Computed values

[r2SCAN with HSE06 band edges] α-TeO2, As-on-Te substitution (remark: the host's gap may be too narrow; this method missed its lab check): transition level above valence band (+1/-1) = 1.39 eV, transition level below conduction band (+1/-1) = 2.77 eV
[r2SCAN ΔSCF on r2SCAN+rVV10 geometries] RuAl(110) (clean surface), P atom (bonded to 2 Ru and 2 Al of the surface) of reacted PCl3 (split into P (on Al and Ru) and 3 × Cl (on Al and Ru)), coverage 1.00 per nm² (remark: its lab check passed, but had no case like this; other products may be lower): core-level P 2p3/2 binding energy (from the Fermi level, calibrated to one measured line) = 128.52 eV
[r2SCAN+rVV10] Ca+Hf co-substituted rocksalt GaN (cation-site fractions: 12.5% Ca, 12.5% Hf), stress-free, one quasi-random Ga36Ca6Hf6N48 cell: effective coordination number of N = 4.1, mean bond length of N = 2.061 Å
[PBE0-D3(BJ) on r2SCAN+rVV10 geometries] densified amorphous SiO2, one H2 molecule (remark: not checked against measurements; the glass is a bond-switching model): barrier to permeation (highest point of the easiest path through the glass, relative to the free gas, median over 5 cells) = 0.68 eV, barrier to diffusion (highest point of the easiest path through the glass, relative to the lowest site, median over 5 cells) = 0.79 eV